Computed values

Formula; Symmetry; System; Functional; True axial stress σt under 1% tensile strain [GPa]; True axial stress σt under 2.5% tensile strain [GPa]; True axial stress σt under 5% tensile strain [GPa]; True axial stress σt under 7.5% tensile strain [GPa]; True axial stress σt under 10% tensile strain [GPa]; True axial stress σt under 12.5% tensile strain [GPa]
Ru; P63/mmc; ordered alloy with In on 1 of 16 Ru sites, neutral Ru15In cell of symmetry P-6m2, in tension along [0001], other stresses relaxed; PBEsol; 4.77; 11.4; 20.9; 28.0; 31.6; 32.7